DFT results

Task: estimate the LDA result for Sb substituting for Se (site 3 of 3) in Sn4Se7S (P3m1) (1 in 21).
Answer: calculated highest occupied to lowest unoccupied eigenvalue gap 0.016 eV

Q: What does r2SCAN+SOC give for H_{i}[0] in C16 Zr2Fe (supercell of 24 atoms, under zirconium-rich conditions) (remark: doubtful: it includes the strain energy of another functional's geometry)?
A: The E_f is -0.38 eV.

Q: What does PBEsol give for B_{Si} (next to 4 Si) in ordered Sn0.25Si0.75 (#164) (1/24 substitution)?
A: The lattice parameter a is 3.961 Å, the unit-cell edge length c is 13.30 Å, the average distance from the dopant site to its 4 nearest neighbors is 2.135 Å and the ΔV_atom/V_atom is -2.860 %.

Q: What does PBE give for a film, in (100) orientation, of Pt2Pd3 (~8 Å thick ({211} of the parent cubic lattice))?
A: The workfunction is 5.17 eV.

Task: estimate the PBE+D3(BJ) result for Ta_{W}[0] in TaWSSe3 (#156) (24-atom supercell, elemental reference states).
Answer: E_f -0.89 eV

Experiment gives Cd (phase not stated) a mean surface energy of 0.67 J/m² (573 K).
Task: estimate the PET-MAD-S 1.6 (machine-learned potential) result for the (0001) hcp Cd surface (slab thickness = 7.9 Å).
Answer: surface energy γ 0.34 J m-2

Q: What does PBEsol give for HfTi2NbN4 (#12) (remark: without LO-TO splitting)?
A: The highest Γ-point phonon frequency is 589 1/cm.

Q: What does HSE06@PBE give for BGa2Al3Sb6 (#8)?
A: The calculated band-gap energy is 1.26 eV.